According to DFT (r2SCAN), a palladium dopant on a sulfur site (PdS) in orthorhombic InS (Pnnm) (substituted fraction x = 1/16) (remark: doubtful: it relaxed to a cell whose proportions differ from the given one's by over 8%) has a computed largest spacing between adjacent energy levels near the Fermi level of 1.611 eV and a computed energy gap between occupied and unoccupied states of 1.611 eV. Experiment gives undoped InS (orthorhombic, Pnnm) a band gap of 2.07 eV (4.2 K). According to r2SCAN+D3(BJ), an isolated sheet of TlCl2Br (Cm) (1-layer slab) has a cleaving energy of 0.17 J m⁻².